- (0001) face of alpha-phase Al2O3, hydroxylated to 5.1 terminally bound and 5.1 bridge-bonded OH per nm², surface O atom (bonded to H and Al, and to Zr of the adsorbate; 0.1 Å below the adsorbate-free surface's top heavy atom) beside the adsorbed product of the step O-H* + ZrCp(NMe2)3 → O-Zr(C5H5)(NMe2)2* + HNMe2, coverage 0.73 per nm²: PBEsol ΔSCF on r2SCAN+rVV10 geometries (remark: its lab check passed, but had no case like this; the product may have lower forms) binding energy Eb of the oxygen 1s level with respect to the vacuum level of the surface without adsorbates (calibrated to one measured line) 538.62 eV, binding energy offset of the oxygen 1s photoemission peak from the substrate's own peak 2.11 eV
- m-hafnium oxide, lithium–titanium defect pair (Li(i)–Ti(Hf)), charge -1, spin 1, about C1 symmetry, nucleus: Ti with 7 O at 2.09 to 2.38 Å and 1 Li at 2.31 Å, part of the defect and with the most spin: r2SCAN on HSE06 geometries local spin population from Voronoi analysis 1.499 electrons
- SiH3SiH2SiH2* → SiH2SiH2* + SiH3* on the Ni/Si-terminated NiSi(010) surface (b < a < c): RPBE//rev-vdW-DF2 (remark: not checked against measurements; an adsorbate has partly split; a pose with a barely broken bond is lower) reaction energy for separately adsorbed reactants and products -0.39 eV
- HF attack on an AlCl2(H2O)-SbH2 cluster representing AlSb with Al–Sb bond rupture in aqueous medium, 3 further explicit waters, etchant at 1 mol/L, a path on which the metal first binds the new group: B3LYP-D4/C-PCM (remark: this method missed its lab check; the metal has fewer neighbors than in many solids, so may react far more easily than its film; the metal may hold too few waters; ωB97M-V's barriers on metals are below measured ones) free energy rise between the two structures that determine the ωB97M-V barrier (25 °C) 65.5 kJ mol⁻¹
- amorphous Ga-Zn-O with Ga:Zn = 2:1, O atom (bonded to 1 Ga and 3 Zn; to 1 Ga and 2 Zn without the defect; 2.77 Å from the defect) at an O vacancy with one H 4.1 Å away (charge -1; as H on metal; the missing O was bonded to 2 Ga and 1 Zn; the metals nearest to the vacant site are Zn at 1.3 Å, Ga at 1.4 Å, Ga at 2.5 Å, Ga at 3.3 Å and Ga at 3.7 Å): LAK on r2SCAN geometries (remark: such values missed their lab check; a learned potential made the glass; metals trap two of the electrons; includes a lasting rearrangement of the glass) oxygen-17 quadrupolar coupling C_Q 3.82 MHz
- [Ag(C2H3O2)2]⁻ dissolved in water, linear, singlet, ligand bound by 2 carboxyl O; ligand, in any protonation state: acetate: B3LYP-D4/C-PCM with no outer waters Ag–O(carboxyl) bond length 2.129 Å
- Si32P4O74 supercell representing PSG with Si/P = 8, reaction P-O + HBr → P-Br + H-O of one molecule with one P-O bond, at one 1.55 Å bond picked as typical, with the attacked P bonded to 4 O, and the leaving O to 1 P and 1 Si at an angle of 152° to the bond, with the molecule beside it, before it reacts: r2SCAN+rVV10 (remark: the glass is a bond-switching model) partial charge of the attacked phosphorus from Bader analysis 3.78 e, net Bader charge on the departing O -1.61 e, AIM charge on the bromine atom from the reactant molecule -0.55 e, Bader charge on the transferred H atom 0.49 e
- the reactant complex of the gas-phase protolysis Al(CH3O)2Cl + CH3OH → Al(CH3O)3 + HCl, singlet: ωB97M-V//ωB97X-D3(BJ) (remark: not checked against measurements) enthalpy relative to the separated reactants at 298 K -111.0 kJ mol⁻¹